First-principles data

[DFT (PBEsol)] Ba3LaRuZnO8 [Amm2]: largest spin moment on one atom = 1.410 μB, hole mass (harmonic mean over directions) = 3.288 m_e
[r2SCAN meta-GGA] Cs2UI5Br [I4mm] (remark: doubtful: the gap is so narrow that the bands may be inverted): hole mass (harmonic mean over directions) = 1.664 m_e
[HSE06 hybrid DFT] In7GaPAs7 [P1]: calculated widest gap near the Fermi level = 0.542 eV, calculated gap between filled and empty levels = 0.542 eV
[r2SCAN+D3(BJ)] Zr₅S₈ [No. 166], neutral vacancy on the Zr sublattice (site 2 of 3), 26-atom cell: density of states within about 0.4 eV of the Fermi level = 0.242 states/eV per atom
[vdW-DF2] Ta3Mo5 [I4/mmm] (remark: doubtful: it includes the strain energy of another functional's geometry): energy of formation = -0.11 eV/atom
[PET-OMat-S (machine-learned potential)] Pd₃AuBi₂Sb₆ [No. 148], P substitutional on Bi, 1 in 8: substitution energy = -0.07 eV
[HSE12s] Pt5Ag6 [Cm]: density of states within about 0.4 eV of the Fermi level = 0.346 states/eV per atom
[DFT (PBEsol)] Co₂PdNi₄ [No. 160], (112̄0) face, 6.3 Å film: density of states within about 0.2 eV of the Fermi level = 1.371 states/eV per atom, spin polarisation near the Fermi level = -74.43 %, largest spin moment on one atom = 1.945 μB
[r2SCAN meta-GGA] CoPt3Ni2 [C2/m], (100) surface, 12.9 Å film: surface energy = 1.67 J/m2
[PET-OMat-S (machine-learned potential)] LaY₄Al₂ [No. 166]: volume = 28.2 Å³/atom
[r2SCAN+D3(BJ)] Y₄CS₃ [No. 139]: energy of formation = -2.01 eV/atom
[r2SCAN+rVV10] Ti₅NiGa₄ [No. 123], (101) face, 11.0 Å film (remark: doubtful): surface energy = 2.30 J/m2